Computed values

Au4AgPd7 [P-1] by DFT-r2SCAN => average partial charge on palladium by Bader partitioning 0.03 e, average partial charge on silver by Bader partitioning 0.19 e, average partial charge on gold by Bader partitioning -0.10 e
SnCoY [P-62m] by DFT-r2SCAN => ρ × λ (worst axis) 48.8 ×10⁻¹⁶ Ω m²
GeF3 [R-3] by r2SCAN + spin-orbit coupling => energy separation of the spin-split valence bands 0.00 meV, spin-splitting coefficient α_VB 0.00 eV Å, spin-splitting energy ΔE (CB) 0.00 meV, spin-splitting coefficient α for conduction electrons 0.00 eV Å
Ir3La4 [C2/m] by DFT-r2SCAN => La-5d N(E_F) per eV per La atom 0.64, La-4f N(E_F) per eV per La atom 0.059, Ir-5d N(E_F) per eV per Ir atom 0.16
Tb(SO4)F·H2O [P2_1/c] by DFT-HSE06 (remark: 4f levels left out) => calculated minimum direct energy gap 8.06 eV
BiYO2Se [P2_1/m] by DFT-r2SCAN => energy above the convex hull 82 meV/atom, atomization energy per atom 5.15 eV per atom, density 7.02 g/cm3, spin-orbit-corrected formation energy per atom -2.134 eV per atom
C22H22N4 [P-1] by r2SCAN+rVV10 => mean C Bader volume 9.9 Å^3, mean H Bader volume 6.2 Å^3, mean N Bader volume 15.3 Å^3
BaLaMg2Sn2 [P-3m1] by DFT-r2SCAN => average partial charge on barium by Bader partitioning 1.21 e, average partial charge on lanthanum by Bader partitioning 1.16 e, average partial charge on magnesium by Bader partitioning 1.30 e, average partial charge on tin by Bader partitioning -2.48 e